Q: What does PET-OMat-S (machine-learned potential) give for NaCl-type SrTe?
A: The bulk modulus is 34 GPa.
Measurements on SrTe (Fm-3m) find a bulk modulus of 40 GPa.

Task: estimate the PBEsol result for Fe3Sn (Pm-3m).
Answer: bulk modulus 171 GPa

Task: estimate the PET-OMat-S (machine-learned potential) result for 2H-Si.
Answer: bulk modulus 92 GPa
Experimentally, Si (cubic diamond, Fd-3m) has a bulk modulus of 98 GPa (298 K).

Task: estimate the PET-OMAD-S (machine-learned potential) result for InSc4AlSb6 (Cm, No. 8).
Answer: bulk modulus 45 GPa

Q: What does rigid-ion Morse (force field) give for BaSrZrTiO6 (P42/m) (remark: doubtful)?
A: The bulk modulus is 171 GPa.

Q: What does PBEsol give for InBTeF4 (F-43m, No. 216)?
A: The bulk modulus is 35 GPa.

Task: estimate the PET-MAD-S 1.6 (machine-learned potential) result for K2Pb2PSb (P3m1) (on the lattice of K2Sn2PSb).
Answer: bulk modulus 30 GPa

Q: What does PET-OMAD-S (machine-learned potential) give for SnGe9 (Cm, No. 8)?
A: The bulk modulus is 59 GPa.